## H-capped (2×2) InP(001), reaction P2(g) → P2* (adsorption of a growth species), one H on each dimer, 1.39 nm² cell
r²SCAN+rVV10 results
shortest bond from the adsorbed P to the surface's In: 2.74 Å
shortest bond from the adsorbed P to the surface's P: 2.23 Å